lutetium nickel silicide LuNi₂Si₂ (I4/mmm), cell and coordinates from the r²SCAN meta-GGA by HSE06 + Boltzmann transport with a constant mean free path (remark: not checked against measurements) → transverse orbital magnetoresistance Δρ/ρ (averaged over three axes, with field times mean free path at 100 T nm) 0.83 %, transverse orbital magnetoresistance Δρ/ρ (averaged over three axes, with field times mean free path at 1000 T nm) 22 %, longitudinal orbital magnetoresistance Δρ/ρ (averaged over three axes, with field times mean free path at 100 T nm) 0.44 %, longitudinal orbital magnetoresistance Δρ/ρ (averaged over three axes, with field times mean free path at 1000 T nm) 12 %
Zr(NMe2)4 adsorbed on fluorinated β-Ga2O3(010), with 2.9 terminal F and 8.7 bridging F per nm², molecular adsorption, coverage 0.73 nm⁻² by RPBE-D3//r2SCAN+rVV10 (remark: not checked against measurements; the surface is metastable, as it has a lower form; a bond of the surface opens) → adsorption energy (negative if bound) -3.19 eV
H-adatom-decorated Ti_Mo in isolated 1L 2H-MoS₂ by r2SCAN+rVV10 (remark: the same atoms are lower as another defect; not checked against measurements) → binding energy (positive if they attract) (between neutral defects) 1.47 eV
bare Rh(111), reaction BuSH → SBu* + H* (by S-H scission; BuSH = butanethiol), 0.99 nm² cell, gas at 10 Pa by transition-state theory on r2SCAN+rVV10 (remark: this method missed its lab check on sticking probabilities; r2SCAN+rVV10's magnetism here may be an artefact) → Arrhenius activation energy of the reaction from the adsorbed state (250 °C) 0.10 eV, log10 of the prefactor of the reaction from the adsorbed state in s⁻¹ (250 °C) 12.6, log10 of the rate constant of the reaction from the adsorbed state in s⁻¹ (250 °C) 11.6, log10 of the reverse rate constant in s⁻¹ (250 °C) -0.3, log10 of the reaction probability per collision (250 °C) 0.0
near-interface oxygen vacancy in a-HfO₂/a-InGaZn₄O₇, 2.9 Å into the amorphous InGaZn4O7 from interface 2, total charge +1, reaction: H in the O vacancy → the vacancy + H on a nearby anion by HISS (remark: one path at one site in one model; an end point may not be fully relaxed; may include a change elsewhere in the stack; not checked against measurements) → reaction energy (final less initial state) 0.52 eV
the aqueous equilibrium [In(HSO4)(H2O)5]²⁺ ⇌ [In(SO4)(H2O)5]⁺ + H⁺, ligand, in any protonation state: sulfate by ωB97M-V/SMD//B3LYP-D4 with 12 explicit outer waters plus a DLPNO-CCSD(T) correction found without them (remark: the same calculation in ωB97M-V/SMD missed its lab check; the method's mean absolute error on like measurements is 1.9 log units) → pKa at 25 °C -4.3
TiO₂:Ga,Ta (rutile, 2 Ga_Ti + 2 Ta_Ti in 8 f.u.), lowest-energy arrangement identified, zero stress, space group Cm (No. 8), axes of the ideal rutile cell with a ≤ b by PBEsol (remark: not checked against measurements; functionals disagree on whether it's polar; undoped rutile TiO2 comes out much too soft; includes local shifts around the defects) → mean polar displacement of Ti along a 0.015 Å, mean polar displacement of Ti along b 0.015 Å, mean polar displacement of Ti along c 0.038 Å
non-crystalline SiO₂ with an areal fluorine density of 4.1 atoms nm⁻², reaction F* + HfCp(NMe2)3 → NMe2* + Hf(C5H5)F(NMe2)2 (HfCp(NMe2)3 = (cyclopentadienyl)tris(dimethylamido)hafnium), at a gas pressure of 10 Pa, in a 1.45 nm² simulation cell by transition-state theory on r2SCAN+rVV10 (remark: this method missed its lab check on sticking probabilities; a higher saddle may lie on the way; a lower path may exist; one patch of a glass that a learned potential made; the slab has a lower form) → log10 of the net rate per site in s⁻¹, ignoring competing reactions (150 °C) 4.0, log10 of the net rate per site in s⁻¹, ignoring competing reactions (250 °C) 2.9, log10 of the net rate per site in s⁻¹, ignoring competing reactions (350 °C) 1.7, log10 of the net rate per site in s⁻¹, ignoring competing reactions (450 °C) 0.9
IGZO (InGaZnO₄) (P2/m), substitutional vanadium impurity at the gallium site, cation-ordered cell, minimum-energy defect configuration for every charge state by DD-r2SCAN (remark: not checked against measurements) → relaxation volume (charge +2, Fermi level at the valence band top) 5.6 Å³, relaxation volume (charge +2, Fermi level at the conduction band bottom) 13.0 Å³, slope of the formation energy with tensile biaxial strain in the (001) plane (charge +2, Fermi level at the valence band top) 119 meV/%, slope of the formation energy with tensile strain under uniaxial stress along [100] (charge +2, Fermi level at the valence band top) 13 meV/%
bare Ru(0001) slab, reaction [C4H7O2]* + Hf(NMe2)4 → NMe2* + [C4H7O2]Hf(NMe2)3* (Hf(NMe2)4 = tetrakis(dimethylamido)hafnium) at a full inhibitor layer of butanoic acid (bound by nPrCOOH → C4H7O2* + ½ H2; 6.3 per nm²), at a gas pressure of 10 Pa, in a 1.57 nm² simulation cell by transition-state theory on rev-vdW-DF2//r2SCAN+rVV10 (remark: not checked against measurements; a surface atom is drawn up, over an unknown barrier; from a constrained structure, not a true saddle; its electronic state is in doubt; the final products' energy is unknown; with estimated vibrations) → log10 of the net rate per site in s⁻¹, ignoring competing reactions (150 °C) -110.6, log10 of the net rate per site in s⁻¹, ignoring competing reactions (250 °C) -90.7, log10 of the net rate per site in s⁻¹, ignoring competing reactions (350 °C) -77.2
hafnium monosilicide (HfSi) (Pnma), (100) surface plane, outer planes as cut: Si/Hf/Hf/Si at depths of 0.0/0.9/1.9/2.8 Å, axes: 6.9 × 3.8 × 5.2 Å by RPBE//rev-vdW-DF2 (remark: not checked against measurements) → work function 4.69 eV
the product complex of the gas-phase ligand exchange RhCl3 + AlI3 → RhCl2I + AlClI2, singlet by ωB97X-D3(BJ) → Al-Cl distance (bond that the reaction forms) 2.15 Å, Al-Cl Mayer bond order (bond that the reaction forms) 0.91
a-HfO₂ (6.7 OH/nm²), reaction Hf(NMe2)4 → HfC8H24N4(H)* (in which the surface's O-H bond parts, with what it took from the surface in brackets; Hf(NMe2)4 = tetrakis(dimethylamido)hafnium), supercell area of 1.19 nm² by HSE06-D3(BJ)//r2SCAN+rVV10 (remark: not checked against measurements; one patch of a glass that a learned potential made) → reaction energy (from the separated reactants to the adsorbed products) -3.05 eV
bare, unpassivated NiSi(010) (space group No. 62, Pnma setting, b shortest), surface Si atom (bonded to 4 Ni and Si, and to N of the adsorbate; level with the adsorbate-free surface's top heavy atom) beside intact adsorbed HNEtMe, coverage = 0.89/nm2 by r2SCAN ΔSCF on r2SCAN+rVV10 geometries (remark: its lab check passed, but had no case like this; the thin slab distorts; the surface is metastable, as it has a lower form) → core-level Si 2p3/2 binding energy (from the Fermi level, calibrated to one measured line) 99.81 eV, core-level Si 2p3/2 binding-energy shift (relative to the substrate's own line) 0.24 eV, initial-state part of the Si 2p3/2 shift (relative to the substrate's own line) 0.15 eV, final-state (screening) part of the Si 2p3/2 shift (relative to the substrate's own line) 0.09 eV
amorphous Si₃N₄ surface with 4.3 NH₂ nm⁻² and 4.3 NH nm⁻², reaction [C3H4F3S]* + MoCl5 → Cl* + [C3H4F3S]MoCl4 at a full inhibitor layer of CF3C2H4SH (bound by CF3C2H4SH + NH2* → C3H4SF3* + NH3; 3.4 per nm²), supercell area of 1.16 nm² by r2SCAN+rVV10 (remark: an unconfirmed saddle; one patch of a glass that a learned potential made; the slab has a lower form) → Bader charge of the reacting Si atom at the transition state 2.97 e, Bader charge of the reacting S atom at the transition state -0.32 e, Bader charge of the reacting Mo atom at the transition state 2.00 e, Bader charge of the reacting Cl atom at the transition state -0.63 e
unimolecular decomposition of FCO(g) to CO(g) and F(g) by PBE0-D3(BJ)//ωB97X-D3(BJ) (remark: not checked against measurements) → bond dissociation energy at 0 K 1.80 eV
zinc blende silicon carbide, substitutional beryllium impurity at the silicon site, q = -1, spin S = 1/2 by HSE06 (remark: its small supercell probably lowers the symmetry; from a small supercell, whose images affect the defect strongly) → distance from Be to C (the 3 nearest C) 1.82 Å, stretching force constant between Be and C (the 3 nearest C) 5.0 eV/Å², distance from Be to C (the 4th nearest C) 2.28 Å, stretching force constant between Be and C (the 4th nearest C) -1.3 eV/Å²
the reaction SiClI2* → SiI2* + Cl* on Si-terminated Mo3Si(110) by rev-vdW-DF2 (remark: this method missed its lab check) → activation barrier from the adsorbed reactant 0.63 eV
gas-phase reaction MoO2Cl2 + H2O → MoO2Cl(OH) + HCl by transition-state theory on CCSD(T)//PBE0-D3(BJ) (remark: not checked against measurements; the barrier from the reactants' complex may be much higher) → log10 of the rate per molecule in s⁻¹ under 100 Pa of the co-reactant (200 °C) -3.0, log10 of the rate per molecule in s⁻¹ under 100 Pa of the co-reactant (300 °C) -1.9, log10 of the rate per molecule in s⁻¹ under 100 Pa of the co-reactant (400 °C) -1.2
amorphous In-Ga-O with In:Ga = 2:1, In atom (neighbours O at 2.11, 2.13, 2.15, 2.17 and 2.26 Å; nearest metal In at 3.16 Å; 4.7 Å from the defect) at an O vacancy (charge +1; the missing O was bonded to 3 In and 1 Ga; nearest metals In at 1.9 Å, In at 2.1 Å, Ga at 2.2 Å, In at 2.7 Å and Ga at 3.3 Å) by HSE06 on r2SCAN geometries (remark: not checked against measurements; a learned potential made the glass; this method's Ga and In couplings were 30 to 70% too small in two measured radicals; the isotropic part lacks core polarization; this form is never the stable one in HSE06) → isotropic ¹¹⁵In hyperfine coupling 38.7 MHz, principal ¹¹⁵In hyperfine value (smallest in size) 37.4 MHz, principal ¹¹⁵In hyperfine value (middle in size) 37.5 MHz, principal ¹¹⁵In hyperfine value (largest in size) 41.3 MHz
Ir(CH₂CHCH₂)(CO)₂ dissociation into Ir(CO)₂ and CH₂CHCH₂ on the Si-terminated (011) surface of IrSi (lattice axes b < a < c) by rev-vdW-DF2 (remark: this method missed its lab check) → activation barrier from the adsorbed reactant 0.07 eV
a-Al₂O₃ (7.2 OH/nm²), reaction O-H* + MoO2Cl2 → O-MoO2Cl* + HCl at a full inhibitor layer of phenol (bound by phenol + OH* → C6H5O* + H2O; 3.6 per nm²), at a gas pressure of 10 Pa, in a 1.11 nm² simulation cell by transition-state theory on HSE06-D3(BJ)//r2SCAN+rVV10 (remark: not checked against measurements; an unconfirmed saddle; one patch of a glass that a learned potential made; the separated products may be too high; the slab has a lower form; with estimated vibrations) → log10 of the net rate per site in s⁻¹, ignoring competing reactions (250 °C) -4.4, log10 of the net rate per site in s⁻¹, ignoring competing reactions (400 °C) -3.7, log10 of the net rate per site in s⁻¹, ignoring competing reactions (550 °C) -3.2
amorphous InGaZnO_x (In/Ga/Zn molar ratio 1/3/2), Ga atom (bonded to 5 O at 1.89 to 2.03 Å), pristine, quenched model 5 by HSE06 on r2SCAN geometries (remark: such values missed their lab check; a learned potential made the glass) → quadrupole coupling C_Q of ⁷¹Ga 20.2 MHz
clean (001)-oriented C54 TiSi₂ surface, C atom (bonded to 2 H, C and Al; one of 2 alike) of intact adsorbed AlEt3, coverage = 0.64/nm2 by r2SCAN ΔSCF on r2SCAN+rVV10 geometries (remark: not checked against measurements; the thin slab distorts; the surface is metastable, as it has a lower form) → core-level C 1s binding-energy shift (relative to C bonded to 2 H, C and Al in gaseous AlEt3, after adding the adsorbate-free surface's work function) -1.90 eV, initial-state part of the C 1s shift (relative to C bonded to 2 H, C and Al in gaseous AlEt3, after adding the adsorbate-free surface's work function) 0.04 eV, final-state (screening) part of the C 1s shift (relative to C bonded to 2 H, C and Al in gaseous AlEt3, after adding the adsorbate-free surface's work function) -1.94 eV